Simulation summary

W<sub>3</sub>Ga in Pm-3n, No. 223 by GGA-PBEsol => density of states within about 0.2 eV of the Fermi level 0.381 states/eV per atom, shear modulus (Hill average) 143.8 GPa, Young's modulus (Hill average) 368.0 GPa, elastic constant C11 546.5 GPa, elastic constant C12 143.8 GPa, elastic constant C44 114.5 GPa
CaLaPd in Cmcm by r2SCAN+rVV10 => density of states within about 0.2 eV of the Fermi level 0.814 states/eV per atom
ZrRh2Zn in Fm-3m, on the lattice of TiRh2Zn by GGA-PBEsol => density of states within about 0.2 eV of the Fermi level 0.190 states/eV per atom, mean Fermi velocity 5.345 10⁵ m/s, Drude plasma energy (mean over directions) 3.312 eV, resistivity times mean free path, ρλ (mean over directions) 27.56 10⁻¹⁶ Ω m²
Mg<sub>4</sub>PtAgGe<sub>2</sub> in P-6m2, No. 187 by GGA-PBEsol => density of states within about 0.2 eV of the Fermi level 0.364 states/eV per atom